Compound, Symmetry, Case, Method, Remark, net magnetic moment μ [Bohr magnetons per atom]
CoNi4, "C2/m, No. 12", -, r2SCAN-L, -, 0.85
Nb2IrAl3, -, "(10-10)-oriented film, film thickness ~9 Å, plane indexed on the ordered lattice, Co replacing the outermost Al atoms", HSE06, -, 0.20
CeC2, -, "(110)-oriented film, thickness ~10 Å, Ca replacing the outermost Ce atoms", HSE06, -, 0.17
NbMoCo4, P-3m1, -, r2SCAN, doubtful, 1.04
Fe3As, Pm-3m, "(111) surface, 4.1 Å film", r2SCAN+rVV10, -, 2.23
NiAu, -, "(001) film, about 14 Å thick", MS0, -, 0.41
Fe6AlGaSi4, "P6/mmm, No. 191", -, PBEsol, -, 0.67
Rb2LiCrI6, "P-3m1, No. 164", "(10-10) surface, thickness t = 6.8 Å", HISS, -, 0.30
WVO4, "Pbcn, No. 60", -, MGGAC, not the ground state, 0.50
VSe2, "P-6m2, No. 187", -, r2SCAN+SOC, -, 0.33
Li2Sc2Ti3RuO12, P1, -, PBEsol, -, 0.10
MnAu2Zn, "Fm-3m, No. 225", "(110) surface, thickness t = 6.6 Å", HSE06, -, 1.16
NiSbO2, C2221, "(110) surface, 8.8 Å film", TM, -, 0.26
MoMn2Al, "Fm-3m, No. 225", "(110) surface, thickness t = 4.1 Å", r2SCAN, doubtful, 1.40
Cs2IrFCl5, "I4mm, No. 107", "(100) surface, thickness t = 10.7 Å", HSE03, -, 0.11
Ni3AlAg2Cu9, "Cm, No. 8", -, HSE06, -, 0.14